Computed values

According to r²SCAN+rVV10, antipolar orthorhombic (Pbca) ZrO2 with Ca on 3.12% of the cation sites and compensating vacancies on 1.56% of the O sites (clamped to the polar phase's (111) plane at 0% biaxial strain, in its own lowest orientation, one quasi-random Zr31CaO63 cell) has an effective coordination number of calcium of 6.0, a mean bond length around Ca of 2.309 Å, an effective coordination number of zirconium of 6.7, a mean bond length around Zr of 2.148 Å, an effective coordination number of oxygen of 3.4 and a mean bond length around O of 2.149 Å. According to r²SCAN+rVV10, HfO<sub>2</sub> in the tetragonal P42/nmc structure with Ca replacing 3.12% of the cations, charge-balanced by vacancies on 1.56% of the O sites (clamped to the polar phase's (111) plane at +2% biaxial strain, in its own lowest orientation, one quasi-random Hf31CaO63 cell) (remark: the tetragonal cell is distorted, and is tetragonal only on average) has an effective coordination number of calcium of 6.4, a mean bond length around Ca of 2.334 Å, an effective coordination number of hafnium of 6.5, a mean bond length around Hf of 2.129 Å, an effective coordination number of oxygen of 3.3 and a mean bond length around O of 2.133 Å. According to r²SCAN+rVV10, calcium-doped Hf<sub>0.5</sub>Zr<sub>0.5</sub>O<sub>2</sub>, antipolar orthorhombic phase (Pbca), 3.12% of cation sites doped, 1.56% of oxygen sites vacant as compensation (clamped to the polar phase's (111) plane at -2% biaxial strain, in its own lowest orientation, one quasi-random Zr16Hf15CaO63 cell) has an effective coordination number of calcium of 5.9, a mean bond length around Ca of 2.283 Å, an effective coordination number of hafnium of 6.7, a mean bond length around Hf of 2.115 Å, an effective coordination number of zirconium of 6.7 and a mean bond length around Zr of 2.135 Å.